formula & case & theory & remark & result \\
\hline
N on O's site with added H near the interface of amorphous Al2O3 on amorphous InGaZnO4 & 6.5 Å into the amorphous InGaZnO4 from interface 1 & DFT-r2SCAN & one site in one model; includes a wider rearrangement of the stack; its depth differs with its charge; not checked against measurements & binding energy (positive if bound) relative to a free H atom (charge +1 before and after) 2.53 eV \\
W on Ga's site with added H near the interface of amorphous SiO2 on amorphous InGaZnO4 (model 2) & 6.8 Å into the amorphous InGaZnO4 from interface 1 & DFT-r2SCAN & one site in one model; includes a wider rearrangement of the stack; an unsure charge correction; not checked against measurements & binding energy (positive if bound) relative to a free H atom (Fermi level at the VBM of amorphous InGaZnO4) 4.45 eV; binding energy (positive if bound) relative to a free H atom (Fermi level at mid-gap of amorphous InGaZnO4) 3.69 eV; binding energy (positive if bound) relative to a free H atom (Fermi level at the CBM of amorphous InGaZnO4) 2.94 eV \\
H-decorated N dangling bond with two Si neighbours near the interface of Si$_3$N$_4$ on the polar surfaces of Al$_{0.25}$Ga$_{0.75}$N & 5.4 Å inside a-Si$_3$N$_4$, from interface 1, the metal face (0001) of Al$_{0.25}$Ga$_{0.75}$N against Si$_3$N$_4$ & DFT-HSE06 & one site in one model; a lower structure may be missing; a form with H as a separate proton is probably lower; not checked against measurements & binding energy (positive if bound) relative to a free H atom (charge 0 before and after) 4.76 eV; binding energy (positive if bound) relative to a free H atom (Fermi level at the VBM of Al0.25Ga0.75N) 3.01 eV \\
Si(001)/SiO$_2$ interface, model 2 & Si dangling bond (backed by three Si, a centre of the Pb family) with added H near the interface, 1.1 Å from interface 1 on the Si side & DFT-HSE06 & one site in one model; a lower structure may be missing; this method missed its lab check & binding energy (positive if bound) relative to a free H atom (charge 0 before and after) 3.34 eV; binding energy (positive if bound) relative to a free H atom (Fermi level at the VBM of Si) 3.34 eV; binding energy (positive if bound) relative to a free H atom (Fermi level at mid-gap of Si) 3.34 eV; binding energy (positive if bound) relative to a free H atom (Fermi level at the CBM of Si) 3.21 eV \\
hydrogen–oxygen-vacancy complex in the vicinity of the Ge(001)–HfO$_2$ interface & a-HfO$_2$ region, 0.4 Å from interface 1 (top face of Ge(001) facing HfO$_2$) & DFT-r2SCAN & one site in one model; a nearby site is lower; a lower state of another sort isn't counted; includes a wider rearrangement of the stack; a lower structure may be missing; a broken-symmetry spin state; not checked against measurements & binding energy (positive if bound) relative to a free H atom (charge +2 before and after) 3.82 eV \\
a Si dangling bond (backed by two C and one O) with added H near the interface of SiO2 on 3C-SiC(001) & 0.8 Å into the 3C-SiC from interface 1 & DFT-HSE06 & one site in one model; a lower structure may be missing; this method missed its lab check & binding energy (positive if bound) relative to a free H atom (charge 0 before and after) 3.43 eV; binding energy (positive if bound) relative to a free H atom (Fermi level at the VBM of 3C-SiC) 1.69 eV; binding energy (positive if bound) relative to a free H atom (Fermi level at mid-gap of 3C-SiC) 2.80 eV; binding energy (positive if bound) relative to a free H atom (Fermi level at the CBM of 3C-SiC) 3.43 eV \\
C on O's site with added H near the interface of amorphous HfO2 on amorphous InGaZn4O7 & 3.7 Å into the amorphous InGaZn4O7 from interface 1 & HISS & one site in one model; includes a wider rearrangement of the stack; an unsure charge correction; the passivant doesn't stay bonded at the defect; not checked against measurements & binding energy (positive if bound) relative to a free H atom (Fermi level at mid-gap of amorphous InGaZn4O7) 4.73 eV; binding energy (positive if bound) relative to a free H atom (Fermi level at the CBM of amorphous InGaZn4O7) 3.03 eV \\
O on N's site with added H near the interface of Al2O3 on GaN(0001) & in the GaN, 6.2 Å away from interface 2 with Al$_2$O$_3$, nitrogen face (000$\bar{1}$) & DFT-HSE06 & one site in one model; the passivant doesn't stay bonded at the defect; not checked against measurements & binding energy (positive if bound) relative to a free H atom (Fermi level at the VBM of GaN) 2.73 eV; binding energy (positive if bound) relative to a free H atom (Fermi level at mid-gap of GaN) 1.13 eV; binding energy (positive if bound) relative to a free H atom (Fermi level at the CBM of GaN) 1.43 eV \\
missing O atom with H added, near the boundary of amorphous Al$_2$O$_3$ on amorphous InGa$_3$Zn$_2$O$_8$ & in the amorphous Al$_2$O$_3$, 1.2 Å away from interface 1 & HISS & one site in one model; the defect moves or rebonds away from this site; not checked against measurements & binding energy (positive if bound) relative to a free H atom (Fermi level at the CBM of amorphous InGa3Zn2O8) 2.96 eV \\
Si vacancy with added H near the interface of Si$_3$N$_4$ on Si(001) & 3.8 Å from interface 1 on the Si side & HISS & one site in one model; the defect moves or rebonds away from this site; includes a wider rearrangement of the stack; the carrier is trapped on other atoms nearby; the passivant doesn't stay bonded at the defect; not checked against measurements & binding energy (positive if bound) relative to a free H atom (Fermi level at mid-gap of Si) 2.51 eV \\
an O vacancy with added H near the interface of Si4O5N2 on Si(001) & 4.7 Å into the amorphous Si4O5N2 from interface 1 & DFT-HSE06 & one site in one model; the defect moves or rebonds away from this site; its rebonding leaves an atom further out short of a bond; not checked against measurements & binding energy (positive if bound) relative to a free H atom (charge +1 before and after) 3.14 eV; binding energy (positive if bound) relative to a free H atom (Fermi level at the VBM of Si) 3.14 eV \\
Mg on Ga's site with added H near the interface of Si3N4 on the polar faces of GaN & in the GaN, 3.2 Å away from interface 1 with Si$_3$N$_4$, gallium face (0001) & DFT-r2SCAN & one site in one model; its depth differs with its charge; not checked against measurements & binding energy (positive if bound) relative to a free H atom (Fermi level at the VBM of GaN) 4.73 eV; binding energy (positive if bound) relative to a free H atom (Fermi level at mid-gap of GaN) 3.55 eV; binding energy (positive if bound) relative to a free H atom (Fermi level at the CBM of GaN) 2.36 eV \\
H at an O vacancy near the interface of amorphous Al$_2$O$_3$ with SnO(001) & in the amorphous Al$_2$O$_3$, 1.1 Å away from interface 1 & HSE06+D3(BJ) & one site in one model; not checked against measurements & binding energy (positive if bound) relative to a free H atom (charge 0 before and after) 1.96 eV \\
defect complex of C_O and H near the interface of amorphous Al$_2$O$_3$ on amorphous In$_3$GaZn$_2$O$_8$ & in the amorphous In$_3$GaZn$_2$O$_8$, 2.3 Å away from interface 1 & HISS & one site in one model; includes a wider rearrangement of the stack; an unsure charge correction; the passivant doesn't stay bonded at the defect; its depth differs with its charge; not checked against measurements & binding energy (positive if bound) relative to a free H atom (Fermi level at the VBM of amorphous In3GaZn2O8) 5.81 eV; binding energy (positive if bound) relative to a free H atom (Fermi level at mid-gap of amorphous In3GaZn2O8) 4.22 eV \\
an N vacancy with added H near the interface of SiO2 on the polar faces of GaN & 1.3 Å into the GaN from interface 1, the Ga face, (0001), of GaN against SiO2 & DFT-HSE06 & one site in one model; the passivant doesn't stay bonded at the defect; includes a wider rearrangement of the stack; not checked against measurements & binding energy (positive if bound) relative to a free H atom (charge -2 before and after) 3.00 eV \\
Ge DB (O_3 back-bonds) with added H near the GeO$_2$/Ge(111) interface & in the amorphous GeO$_2$, 5.9 Å away from interface 2 & DFT-r2SCAN & one site in one model; its depth differs with its charge; a lower structure may be missing; not checked against measurements & binding energy (positive if bound) relative to a free H atom (Fermi level at the VBM of Ge) 3.48 eV; binding energy (positive if bound) relative to a free H atom (Fermi level at mid-gap of Ge) 3.61 eV \\
a P vacancy with added H near the interface of Al2O3 on In-terminated InP(001) & 2.0 Å into the InP from interface 1, the upper cation-terminated (001) face of InP against Al2O3 & DFT-r2SCAN & one site in one model; includes a wider rearrangement of the stack; the passivant doesn't stay bonded at the defect; its depth differs with its charge; not checked against measurements & binding energy (positive if bound) relative to a free H atom (Fermi level at the VBM of InP) 2.51 eV \\
an N vacancy with added H near the interface of h-BN on monolayer WSe2 & 1.9 Å into the h-BN from interface 1 & HSE06+D3(BJ) & one site in one model; includes a wider rearrangement of the stack; its depth differs with its charge; not checked against measurements & binding energy (positive if bound) relative to a free H atom (charge +1 before and after) 1.66 eV; binding energy (positive if bound) relative to a free H atom (charge 0 before and after) 3.97 eV; binding energy (positive if bound) relative to a free H atom (Fermi level at the VBM of monolayer WSe2) 2.30 eV; binding energy (positive if bound) relative to a free H atom (Fermi level at mid-gap of monolayer WSe2) 3.17 eV; binding energy (positive if bound) relative to a free H atom (Fermi level at the CBM of monolayer WSe2) 3.97 eV \\
N on O's site with added H near the interface of amorphous Al2O3 on bixbyite In2O3(001) & 2.5 Å into the bixbyite In2O3 from interface 1 & DFT-r2SCAN & one site in one model; includes a wider rearrangement of the stack; an unsure charge correction; the passivant doesn't stay bonded at the defect; a lower electronic state wasn't relaxed; its depth differs with its charge; not checked against measurements & binding energy (positive if bound) relative to a free H atom (Fermi level at the VBM of bixbyite In2O3) 4.91 eV \\
H-decorated V_O near the interface between Al$_2$O$_3$ and Al$_{0.25}$Ga$_{0.75}$N(0001) & 0.8 Å into amorphous Al$_2$O$_3$ from interface 1 (Ga face, (0001), of Al$_{0.25}$Ga$_{0.75}$N) & DFT-HSE06 & one site in one model; a nearby site is lower; a lower state of another sort isn't counted; a lower structure may be missing; the passivant doesn't stay bonded at the defect; not checked against measurements & binding energy (positive if bound) relative to a free H atom (charge +2 before and after) 1.67 eV; binding energy (positive if bound) relative to a free H atom (Fermi level at the VBM of Al0.25Ga0.75N) 3.88 eV \\
Ga vacancy with added H near the interface of pseudomorphic Al$_{0.25}$Ga$_{0.75}$N on GaN(0001) & 4.2 Å into the Al0.25Ga0.75N from interface 1, the Ga face, (0001), of GaN against Al0.25Ga0.75N & DFT-HSE06 & one site in one model; the defect moves or rebonds away from this site; not checked against measurements & binding energy (positive if bound) relative to a free H atom (charge +4 before and after) 4.63 eV; binding energy (positive if bound) relative to a free H atom (charge +3 before and after) 4.13 eV; binding energy (positive if bound) relative to a free H atom (charge +2 before and after) 3.86 eV; binding energy (positive if bound) relative to a free H atom (Fermi level at the VBM of GaN) 4.63 eV \\
missing O atom with H added, near the boundary of amorphous ZrO$_2$ on amorphous Al$_2$O$_3$ & in the amorphous Al$_2$O$_3$, 0.1 Å away from interface 1 & DFT-HSE06 & one site in one model; the defect moves or rebonds away from this site; a lower structure may be missing; the passivant doesn't stay bonded at the defect; includes a wider rearrangement of the stack; not checked against measurements & binding energy (positive if bound) relative to a free H atom (Fermi level at the VBM of amorphous ZrO2) 5.11 eV; binding energy (positive if bound) relative to a free H atom (Fermi level at mid-gap of amorphous ZrO2) 2.57 eV \\
Ga dangling bond with three N back-bonds plus an added H atom near the interface between SiO$_2$ and the polar faces of Al$_{0.25}$Ga$_{0.75}$N & in the Al$_{0.25}$Ga$_{0.75}$N layer, 0.6 Å from its metal-polar (0001) boundary with SiO$_2$ (interface 1) & DFT-r2SCAN & one site in one model; a lower structure may be missing; a form with H as a separate proton is probably lower; not checked against measurements & binding energy (positive if bound) relative to a free H atom (charge 0 before and after) 3.38 eV; binding energy (positive if bound) relative to a free H atom (Fermi level at the VBM of Al0.25Ga0.75N) 1.00 eV \\
defect complex of N_O and H near the interface of amorphous HfO$_2$ on amorphous In$_2$O$_3$ & in the amorphous In$_2$O$_3$, 0.6 Å away from interface 1 & HISS & one site in one model; not checked against measurements & binding energy (positive if bound) relative to a free H atom (charge 0 before and after) 4.62 eV; binding energy (positive if bound) relative to a free H atom (Fermi level at the CBM of amorphous In2O3) 4.44 eV \\
defect complex of Cu_Ga and H near the interface of amorphous HfO$_2$ on amorphous InGaZnO$_4$ & in the amorphous InGaZnO$_4$, 3.1 Å away from interface 1 & DFT-HSE06 & one site in one model; not checked against measurements & binding energy (positive if bound) relative to a free H atom (charge 0 before and after) 5.02 eV; binding energy (positive if bound) relative to a free H atom (Fermi level at the VBM of amorphous InGaZnO4) 5.90 eV; binding energy (positive if bound) relative to a free H atom (Fermi level at mid-gap of amorphous InGaZnO4) 5.02 eV; binding energy (positive if bound) relative to a free H atom (Fermi level at the CBM of amorphous InGaZnO4) 3.71 eV \\
S on Si's site with added H near the interface of SiO2 on Si0.75Ge0.25(001) strained to Si & depth in Si$_{0.75}$Ge$_{0.25}$ = 3.9 Å, relative to interface 1 & DFT-HSE06 & one site in one model; not checked against measurements & binding energy (positive if bound) relative to a free H atom (charge +1 before and after) 2.78 eV; binding energy (positive if bound) relative to a free H atom (charge 0 before and after) 2.54 eV; binding energy (positive if bound) relative to a free H atom (Fermi level at the VBM of Si0.75Ge0.25) 2.78 eV; binding energy (positive if bound) relative to a free H atom (Fermi level at mid-gap of Si0.75Ge0.25) 2.78 eV; binding energy (positive if bound) relative to a free H atom (Fermi level at the CBM of Si0.75Ge0.25) 2.54 eV \\
O vacancy with added H near the interface of amorphous Al$_2$O$_3$ on monolayer MoS$_2$ & in the amorphous Al$_2$O$_3$, 1.5 Å away from interface 1 & HSE06+D3(BJ) & one site in one model; not checked against measurements & binding energy (positive if bound) relative to a free H atom (charge +1 before and after) 3.94 eV \\